## bond scission of adsorbed SiH$_{2}$ that gives SiH* and H* on molybdenum (321)
optB88-vdW//rev-vdW-DF2 results
remark: the same calculation in rev-vdW-DF2 missed its lab check; the saddle is mainly another motion than the bond's breaking
E$_{TS}$ − E$_{IS}$, with the adsorbed reactant as initial state: 0.20 eV

## the gas-phase dissociation MoCp(OH)2 → Mo(OH)2 + Cp
r2SCAN-D4//ωB97X-D3(BJ) results
remark: not checked against measurements; a ground state's spin is unsure
ΔE$_{diss}$(0 K): 3.32 eV

## 2H-MoS2 [P63/mmc], Cr on Mo's site
r2SCAN+rVV10 with HSE06 band edges results
remark: this method missed its lab check on levels
ZPL (h⁺ capture at q = -1): 1.10 eV
E$_{rel}$ (h⁺ capture at q = -1): 0.15 eV
average vibrational quantum for hole capture by a center of charge -1: 31 meV
Huang–Rhys factor S (lower bound, hole capture, q = -1): 4.8
classical barrier ΔE$_{b}$ for non-radiative hole capture in the -1 charge state: 1.51 eV
FWHM at room temperature of the luminescence from hole capture by a centre of charge -1: 0.22 eV

## a-InGaZnO$_{4}$ (cooling rate 270 K/ps), Zn atom (bonded to 4 O at 1.92 to 2.15 Å), defect-free, quenched sample 7
r2SCAN with semicore states results
remark: such values missed their lab check; a learned potential made the glass
QCC C_Q for Zn-67: 30.6 MHz